Calculated properties

Crystal	System	Method	Remark	Result
H-terminated Si(100)-(2×1) (one H per dimer atom) after addition of 5.1 HCl per nm²	recoil ejection of Cl from the surface, kick along the outward normal to the Cl atom, which has 1 Cl-Si bond to the surface and is outermost, 1.18 nm² cell at 0 K, one trajectory after a recoil of 4.585 eV, the departing fragment being the kicked atoms with any ligands that hung on them, less any that have broken away	r2SCAN molecular dynamics	-	maximum backward pull on the departing fragment 2.72 eV/Å; upward displacement of the departing fragment at the peak retarding force 1.91 angstrom
gas-phase WH(CH₃)₅···AlH₃ adduct formed prior to ligand exchange to WH₂(CH₃)₄ and AlH₂(CH₃)	singlet state	r2SCAN-D4//ωB97X-D3(BJ)	not checked against measurements	H − H(separated reactants) at 298 K -132.2 kJ mol⁻¹